Computed values

Formula; Space group; System; Method; Remark; Result
Ir(111) with fcc-site O at one-quarter-monolayer coverage in a (2×2) arrangement; -; "band of the C-H stretch of CH bonded to two C and Ru (the higher in wavenumber of 2 such; 8 modes per cell) at the reacting site after the step RuCp2 → C10H9Ru* + H* (RuCp2 dissociates at a C-H bond of a ring), 1.0 nm² cell"; rev-vdW-DF2; the product may have lower forms; mean length of the stretching bonds 1.089 Å
ordered ZnSe0.25S0.75; P-43m, No. 215; substitutional nitrogen on the selenium site, an ordered alloy, in the growth that favours it most, with chemical potentials relative to the elements of -1.03 eV for N and -1.7 eV for Se; r2SCAN with HSE06 band edges; not checked against measurements; "formation energy with Fermi level at valence band top (charge +2) 3.16 eV; formation energy with Fermi level at valence band top (charge +1) 3.05 eV; formation energy with Fermi level at valence band top (charge -1) 3.08 eV; formation energy with Fermi level in mid gap 1.57 eV"
the reaction Ru(Me-amd)2(CO)2* → Ru(Me-amd)2(CO)* + CO* on Al-terminated RuAl(100) precovered with 2.5 CH3 per nm²; -; 1.61 nm² cell, Me-amd: N,N'-dimethylacetamidinate; harmonic transition-state theory on r2SCAN+rVV10//rev-vdW-DF2; "the same calculation in rev-vdW-DF2 missed its lab check on clean surfaces' barriers; the barrier may be far too high, as the path may not begin at the reactant's lowest pose; the saddle has no imaginary mode on a rigid slab; any barrier to entering the layer is left out; DFT didn't follow the whole path; may be too fast, as any rise to the separated fragments isn't counted"; log10 of the reaction probability per collision from the gas (300 °C, if the layer doesn't block it) 0.0
amorphous In-Zn-O with In:Zn = 1:2; -; "In atom (with a share of the trapped electrons; neighbours O at 2.11, 2.16 and 2.39 Å; nearest metal In at 3.10 Å; 3.88 Å from the defect) at an O vacancy holding one H (charge -1; as H on metal; the missing O was bonded to 2 In and 2 Zn; nearest metals Zn at 1.9 Å, In at 2.1 Å, Zn at 2.4 Å, In at 2.5 Å and Zn at 2.9 Å)"; LAK on r2SCAN geometries; "such values missed their lab check, which had only other elements; a learned potential made the glass; it may ionize in a larger cell; metals trap two of the electrons, and in HSE06 such forms are almost never as stable as charge +1; includes a lasting rearrangement of the glass"; "quadrupole coupling C_Q of ¹¹⁵In 323 MHz; field-gradient asymmetry η 0.64"
melt-quenched amorphous InGaZnO4 (quench rate 270 K/ps); -; "Zn atom (bonded to 5 O; 3.38 Å from the defect) at an O vacancy holding one H (charge -1; as H on metal; the missing O was bonded to 1 In, 1 Ga and 2 Zn; nearest metals Ga at 1.7 Å, Zn at 1.9 Å, In at 2.1 Å, Zn at 2.2 Å and Zn at 3.4 Å)"; r2SCAN; "not checked against measurements; a learned potential made the glass; metals trap two of the electrons, and in HSE06 such forms are almost never as stable as charge +1; without the cell's charged background, about 0.2 eV higher per unit of positive charge; with the core hole its sign may differ"; "initial-state Zn 1s binding-energy shift (relative to its element's mean in the defect-free film) -0.46 eV; initial-state Zn 1s binding-energy shift (relative to the same atom without the defect) -0.11 eV"
amorphous Ga-Zn oxide (Ga:Zn = 5:1); -; "Ga atom (bonded to 4 O; 3.04 Å from the defect) (the higher in coupling of 2 such) at an O vacancy holding two H (charge 0; as two H on metals; the missing O was bonded to 3 Ga; nearest metals Ga at 1.8 Å, Ga at 2.1 Å, Ga at 2.2 Å, Ga at 3.1 Å and Zn at 3.4 Å)"; LAK on r2SCAN geometries; "such values missed their lab check; a learned potential made the glass; the sign means little, as η is near 1"; quadrupole coupling C_Q of ⁷¹Ga 17.0 MHz
initially bare rutile GeO2(110), after adsorbing 0.9 HF per nm²; -; reaction HF(g) → HF(surface, split or whole), 1.07 nm² cell; r2SCAN+rVV10; "not checked against measurements; sensitive to the slab's thickness"; mean reaction energy (from zero up to this coverage) -1.94 eV
ordered Mg0.25Zn0.75Se; P-43m, No. 215; substitutional phosphorus on the selenium site, an ordered alloy; DD-RSH-CAM; "a charge may not be stable; an unsure finite-size correction; this method missed its lab check"; "transition level above valence band (+5/+3) 0.01 eV; transition level below conduction band (+5/+3) 3.36 eV"
single substitutional Co impurity in the surface plane of Cu(111); -; -; rev-vdW-DF2; -; "height of Co above the clean surface's top atoms -0.06 Å; displacement of Co from the lattice site 0.06 Å; distance from Co to the nearest Cu 2.48 Å; Bader charge of Co 0.05 e; change in the slab's magnetic moment 1.3 μB; largest displacement of a host atom 0.03 Å"
wurtzite OZn; -; substitutional cobalt on the zinc site, net spin 4 μB at charge +1 and 3 μB at charge 0; DD-r2SCAN; such values missed their lab check; "vertical emission energy if radiative (electron capture at charge +1) 0.96 eV; vertical photoionization energy (electron release from charge 0) 2.84 eV; vertical emission energy if radiative (hole capture at charge 0) 0.51 eV; vertical photoionization energy (hole release from charge +1) 2.39 eV"
single Sn atom adsorbed on clean GaN(10-10); -; -; r2SCAN+rVV10; this method missed its lab check on barriers; hopping diffusion barrier in the easiest direction 0.418 eV
interfacial Si dangling bond (O₂Si back-bonds) at the Si(110)/SiO2 interface; -; 1.4 Å into the amorphous SiO2 from interface 1, total charge 0, reaction: Si-Cl + H2O → Si-OH + HCl; RPBE; "one path at one site in one model; a higher saddle may be missing; not checked against measurements"; energy of the transition state relative to the neutral passivated site alone and H2O in the gas 1.40 eV
Zn-alloyed rock-salt CaO containing 1 Zn in place of Ca per 16 formula units; -; stress-free, space group I4mm, pseudocubic axes a ≤ b ≤ c, single domain at 0 K and fixed strain; r2SCAN+rVV10 with PBEsol's Born charges and ε∞; "this method missed its lab check; functionals give different space groups"; "mean static permittivity 28.4; static permittivity along a 24.6; static permittivity along b 24.6; static permittivity along c 36.0"
monoclinic HfO2; P21/c, No. 14; carbon–vacancy complex (C_{O}–V_{O}), on the O site with 4 Hf neighbours at a mean 2.20 Å and the O site with 4 Hf neighbours at a mean 2.20 Å, net spin 1 μB at charge -1 and 0 μB at charge -2, in a metastable form at charge -1; r2SCAN; such values missed their lab check; "relaxation energy (charge -1, from the geometry of charge -2) 0.85 eV; Huang Rhys factor (charge -1, from the geometry of charge -2) 26; effective phonon energy (charge -1, along the -1/-2 configuration coordinate) 25 meV; relaxation energy (charge -2, from the geometry of charge -1) 0.81 eV; Huang Rhys factor (charge -2, from the geometry of charge -1) 24; effective phonon energy (charge -2, along the -1/-2 configuration coordinate) 25 meV"
ZrB2; P6/mmm; Cr migration by the vacancy mechanism, on Zr's site, paired with a vacancy of Zr; PBEsol on r2SCAN geometries; -; magnetic moment of Cr (in the lowest state) 1.21 μB
MoO2(OH)Cl···H2O precursor complex on the gas-phase protolysis pathway to MoO2(OH)2 + HCl; -; singlet; ωB97M-V//ωB97X-D3(BJ); not checked against measurements; enthalpy at 298 K relative to the separated reactants -36.7 kJ/mol